Computed values

1. B₃Al₃P₂Sb₄ (#156): PBEsol heat of formation 0.21 eV/atom
2. PbSnSSe (#10): PBEsol heat of formation -0.49 eV/atom
3. V₄Ru₆ZnIn (#139): SG4 heat of formation -0.25 eV/atom
4. Pd₇Ag (#225): MACE-MPA-0 (machine-learned potential) heat of formation -0.02 eV/atom